Calculated properties

At the PET-OMat-S (machine-learned potential) level, neutral Vac_Zr (site 1 of 2) in hexagonal Zr₄InC₂S in P-6m2 (relative to the pure elements, supercell of 32 atoms) shows a formation energy of 4.37 eV.

At the TM level, a neutral As vacancy (site 4 of 6) in NbMo3As6 in Cm (30-atom cell, from the pure elements) (remark: doubtful: it includes the strain energy of another functional's geometry) shows a formation energy of 3.39 eV.

According to hybrid DFT (HSE06), neutral Sr_Mg in tetragonal ordered Ba₀.₅Sr₀.₅MgSi in P4mm (relative to the pure elements, supercell of 24 atoms) (remark: doubtful: it includes the strain energy of another functional's geometry) has a formation energy of 1.12 eV.

According to AM05, neutral Sb_Pt in orthorhombic PtSiSb in Pbca (relative to the pure elements, supercell of 24 atoms) (remark: doubtful: it includes the strain energy of another functional's geometry) has a formation energy of 3.87 eV.

At the OFR2 level, neutral Vac_Al (site 2 of 2) in monoclinic Al₂B₄N₅As in Cm (relative to the pure elements, supercell of 24 atoms) (remark: doubtful: it includes the strain energy of another functional's geometry) shows a formation energy of 4.85 eV.

According to hybrid DFT (HSE06), a neutral Nb vacancy (site 4 of 4) in Nb4MoCN4 in P3m1 (40-atom cell, from the pure elements) (remark: doubtful: it includes the strain energy of another functional's geometry) has a formation energy of 4.64 eV.

According to DFT (r2SCAN), a neutral As vacancy (site 3 of 3) in Ga6AlAs5Sb2 in I-4m2 (28-atom cell, from the pure elements) has a formation energy of 3.31 eV.

According to DFT (PBEsol), a neutral In interstitial in RhIn2S4 in Imma (28-atom cell, from the pure elements) has a formation energy of 0.88 eV.

According to hybrid DFT (HSE06), neutral Vac_Rh (11-fold site) in hexagonal scandium rhodium arsenide ScRh₆As₄ in P-6m2 (relative to the pure elements, supercell of 33 atoms) (remark: doubtful: it includes the strain energy of another functional's geometry) has a formation energy of 1.27 eV.

At the DFT (PBEsol) level, neutral Vac_C (site 1 of 5) in trigonal Nb₂Si₃C₅ in P3m1 (relative to the pure elements, supercell of 40 atoms) shows a formation energy of 1.92 eV.

At the r2SCAN+D4 level, neutral Vac_Cd in rhombohedral K₄CdBi₂ intermetallic in R-3m (relative to the pure elements, supercell of 28 atoms) shows a formation energy of 1.10 eV.

According to hybrid DFT (HSE06), neutral Vac_Co in tetragonal Rh₂CoAl₃ intermetallic in P4/mmm (relative to the pure elements, supercell of 24 atoms) (remark: doubtful: it includes the strain energy of another functional's geometry) has a formation energy of 1.50 eV.